{"compound": "Sn segregated at the Σ5 (310)[001] symmetric tilt grain boundary in bcc W", "system": "substituting on the most open W site, one solute atom per 0.79 nm²", "method": "r2SCAN", "remark": "this method missed its lab check", "segregation energy ΔE_seg from a bulk W substitutional site (negative if bound) [eV]": -1.03}